formula & symmetry & system & theory & work function φ [eV] & experiment \\
\hline
orthorhombic Sr$_{2}$PdSn$_{6}$ & Cmce, #64 & (100) surface plane & r2SCAN meta-GGA & 2.92 & - \\
hexagonal HfN & P6$_{3}$/mmc, #194 & (10$\bar{1}$0) surface plane & r2SCAN meta-GGA & 3.28 & HfN (Fm-3m): work function 3.7 eV \\
orthorhombic MoTc$_{2}$B & Cmcm, #63 & (131) surface plane & r2SCAN meta-GGA & 4.53 & - \\
AlB2-type YB$_{2}$ & - & (0001) surface plane & r2SCAN meta-GGA & 3.14 & - \\
trigonal La$_{8}$Te$_{2}$S$_{2}$I$_{5}$ & P$\bar{3}$m1, #164 & (0001) surface plane & r2SCAN+rVV10 & 3.95 & - \\
orthorhombic Sm$_{3}$Pd$_{2}$Ge$_{3}$ & Cmcm, #63 & (010) surface plane & r2SCAN meta-GGA & 3.29 & - \\
orthorhombic LiNdBi & Pnma, #62 & (112) surface plane & r2SCAN+rVV10 & 3.32 & - \\
tetragonal TiZnGa$_{2}$ & P4/mmm, #123 & (111) surface plane & r2SCAN meta-GGA & 4.56 & - \\
Pd6PtIn & C2/m & (112) surface & r2SCAN meta-GGA & 5.08 & - \\
Nd2Ni2In & P4/mbm & (201) surface, no spin & r2SCAN meta-GGA & 3.24 & - \\
tetragonal Fe$_{7}$Ga & P4/mmm, #123 & (111) surface plane & r2SCAN meta-GGA & 4.14 & - \\
monoclinic Hf$_{2}$Cr$_{2}$C$_{3}$ & C2/m, #12 & (31$\bar{1}$) surface plane & r2SCAN meta-GGA & 3.87 & - \\
tetragonal Zr$_{4}$PdCd & P4/mmm, #123 & (110) surface plane & r2SCAN meta-GGA & 3.81 & - \\
trigonal Mn$_{2}$Ru$_{3}$Ga$_{4}$ & P$\bar{3}$m1, #164 & (10$\bar{1}$3) surface plane & r2SCAN meta-GGA & 4.62 & - \\
V6MnGa & R-3m & (10-17) surface & r2SCAN meta-GGA & 3.80 & - \\
tetragonal Ta$_{5}$Sn$_{4}$ & I4/m, #87 & (110) surface plane & r2SCAN meta-GGA & 4.51 & - \\
monoclinic HfZr$_{4}$O & C2/c, #15 & (11$\bar{3}$) surface plane & r2SCAN meta-GGA & 3.33 & - \\
hexagonal Hf$_{5}$Si$_{3}$ & P6$_{3}$/mcm, #193 & (0001) surface plane & r2SCAN+rVV10 & 3.50 & - \\
cubic TmIr & Pm$\bar{3}$m, #221 & (111) surface plane & r2SCAN meta-GGA & 3.61 & - \\
B2 CaCd & Pm-3m & (210) surface & r2SCAN meta-GGA & 3.09 & - \\
hcp Tm & P6$_{3}$/mmc, #194 & (20$\bar{2}$3) surface plane & r2SCAN meta-GGA & 2.99 & Tm (hcp, P63/mmc): work function 3.12 eV (thermionic) \\
monoclinic Sc$_{3}$SbS & C2/c, #15 & (24$\bar{1}$) surface plane & r2SCAN+rVV10 & 3.58 & - \\
orthorhombic Nb$_{2}$Al$_{3}$ & Fdd2, #43 & (100) surface plane & r2SCAN meta-GGA & 4.22 & - \\
CaPd5Ge2 & I4/mmm & (100) surface & r2SCAN meta-GGA & 4.15 & - \\